{"formula": "Sc₂BO", "sg": "P3̄m1", "case": "partner: Mg(0001)", "xc": "r²SCAN", "r2SCAN work of adhesion to Mg(0001) [J m-2]": 1.97, "ratio of work of adhesion to work of cohesion for the interface with Mg(0001) (DFT-r2SCAN)": 1.62}
{"formula": "YMgIr", "sg": "P-62m", "case": "partner: Mg(0001)", "xc": "r²SCAN", "r2SCAN work of adhesion to Mg(0001) [J m-2]": 1.64, "ratio of work of adhesion to work of cohesion for the interface with Mg(0001) (DFT-r2SCAN)": 1.34}
{"formula": "YMgPt", "sg": "P6̄2m", "case": "partner: Mg(0001)", "xc": "r²SCAN", "r2SCAN work of adhesion to Mg(0001) [J m-2]": 1.56, "ratio of work of adhesion to work of cohesion for the interface with Mg(0001) (DFT-r2SCAN)": 1.28}